Calculated properties

When a Ga atom (bonded to 5 O; 2.54 Å from the defect) at interstitial H (charge -1; as a hydroxyl; nearest metals Ga at 2.5 Å, In at 2.6 Å, Zn at 2.8 Å, Zn at 2.9 Å and In at 3.1 Å) in InGaZnO4 in the amorphous state is calculated with HSE06 on r2SCAN geometries (remark: such values missed their lab check; a learned potential made the glass; it may ionize in a larger cell; metals trap two of the electrons, and in HSE06 such forms are almost never as stable as charge +1), the quadrupole coupling C_Q of ⁷¹Ga is -19.3 MHz.